Calculated properties

When a sheet of Ge2PtSe2Te2 (C2/m) (2 layers) is calculated with r²SCAN+D3(BJ), the IP is 5.5 eV.
When the (010) surface of HgZn2S3 (Fdd2) (17.6 Å film) is calculated with PBEsol, the IP is 5.9 eV.
When a (100)-oriented KZrF$_5$ surface (Immm, orthorhombic) (10.4 Å film) is calculated with r²SCAN+D3(BJ)-ATM, the IP is 8.4 eV.
We ran rVV10 on an isolated sheet of ordered PtSe$_{1.5}$Te$_{0.5}$ (P2$_1$/m, monoclinic) (1 layer) and found that its IP is 5.3 eV.
When a (110)-oriented Cu$_2$HgSiS$_2$Se$_2$ surface (Fmm2, orthorhombic) (5.6 Å film) is calculated with HSE06, the IP is 6.5 eV.
We ran TASK on an isolated sheet of ordered BiSbS$_{1.5}$Te$_{1.5}$ (P2/m, monoclinic) (3 layers) and found that its IP is 5.0 eV.
We ran r2SCAN on Pb replacing Sn (Pb$_{Sn}$) (next to 4 S and 2 Se) in a sheet of HfSn$_2$S$_3$Se$_3$ (25% Pb) and found that its IP is 6.4 eV.
When a (11-20)-oriented RbNaTlBi surface (R3m, rhombohedral) (7.9 Å film) is calculated with TM, the IP is 3.0 eV.
When a (100)-oriented ordered Hg$_{0.4}$Zn$_{0.6}$S$_{0.8}$Se$_{0.2}$ surface (I-4m2, tetragonal) (3.9 Å film) is calculated with PBEsol, the IP is 5.6 eV.
We ran PBEsol on a (001)-oriented MnSe$_2$O$_5$ surface (C2/c, monoclinic) (5.1 Å film) and found that its IP is 4.4 eV.
When a (10-11)-oriented Cr$_2$InCl$_6$ surface (P-31m, trigonal) (12.7 Å film) is calculated with HSE06 (remark: doubtful), the IP is 5.6 eV.
When a (100)-oriented Sr$_2$MnO$_3$F surface (P4/nmm, tetragonal) (7.6 Å film) is calculated with PBEsol (remark: not the ground state), the IP is 3.5 eV.
When a (0001)-oriented americium trichloride surface (P6$_3$/m, hexagonal) (6.2 Å film) is calculated with r2SCAN, the IP is 6.4 eV.
We ran r2SCAN on a (010)-oriented ordered Cd$_{0.5}$Zn$_{0.5}$O surface (Cmc2$_1$, orthorhombic) (6.3 Å film) and found that its IP is 5.6 eV.
When a (11-20)-oriented CaPuO$_4$ surface (R-3m, rhombohedral) (3.8 Å film) is calculated with PBEsol, the IP is 4.1 eV.
When the (010) surface of Ba2GeO2S2 (P21/m) (12.2 Å film) is calculated with r2SCAN, the IP is 5.9 eV.
When a (010)-oriented Mg$_3$S$_2$Se surface (Immm, orthorhombic) (13.2 Å film) is calculated with PBEsol, the IP is 5.1 eV.
When a (010) slab of K$_2$NaGaAs$_2$ (about 7 Å thick, with Cs for the outermost K) is calculated with PBEsol, the IP is 1.7 eV.
When an isolated sheet of Nb$_2$Sn$_3$S$_{10}$ (C2/m, monoclinic) (1 layer) is calculated with TASK, the IP is 5.8 eV.
When a sheet of BiInSb2Te6 (Pm) (1 layer) is calculated with r²SCAN+D3(BJ) (remark: doubtful), the IP is 5.2 eV.
We ran PBEsol on a (010)-oriented Mo$_2$RuTe$_4$ surface (P-1, triclinic) (13.9 Å film) and found that its IP is 4.7 eV.
When Te replacing Se (Te$_{Se}$) (site 2 of 5) in a sheet of ordered W$_{0.4}$Mo$_{0.6}$Se$_2$ (1 in 20) is calculated with PBEsol (remark: doubtful), the IP is 5.2 eV.
We ran LDA+U+SOC on an isolated sheet of manganese(II) fluorosulfate (P-3, trigonal) (1 layer) and found that its IP is 7.6 eV.
We ran HSE06 on a (010)-oriented ordered Mg$_{0.2}$Cd$_{0.4}$Hg$_{0.4}$Te surface (Imm2, orthorhombic) (9.2 Å film) and found that its IP is 5.7 eV.